Simulation summary

H2O adsorbed on a full inhibitor layer of bis(dimethylamino)dimethylsilane (bound by SiMe2(NMe2)2 + H* → SiC4H12N* + C2H7N; 2.1 per nm²) on a-SiO₂ with a surface OH coverage of 4.1 per nm² (1.45 nm² cell) was studied in transition-state theory on optB88-vdW//r2SCAN+rVV10 (remark: r2SCAN+rVV10 missed its lab check on layers' densities and losses; one patch of a glass that a learned potential made; the slab has a lower form), where its Arrhenius activation energy for molecular desorption (250 °C) equals 0.60 eV, its log10 of the first-order rate constant for molecular desorption in s⁻¹ at 150 °C equals 9.9, its log10 of the first-order rate constant for molecular desorption in s⁻¹ at 250 °C equals 11.3, its log10 of the first-order rate constant for molecular desorption in s⁻¹ at 350 °C equals 12.2 and its log10 of the first-order rate constant for molecular desorption in s⁻¹ at 450 °C equals 12.9.